Crystal, System, Theory, Valence band maximum below the vacuum level [eV]
InTe, sheet, LDA, 5.5